Simulation summary

α-quartz SiO2(0001) with 9.7 geminal silanols per nm², band of the Si-O stretch of OH bonded to Si (mixed with the antisymmetric Si-O stretch of OH bonded to Si; the higher in wavenumber of 2 such; 3 modes per cell) at the reacting site after the step O-H* + HfCl4 → O-HfCl3* + HCl, 1.4 nm² cell by rev-vdW-DF2 (remark: the product may have lower forms) -> mean length of the stretching bonds 1.624 Å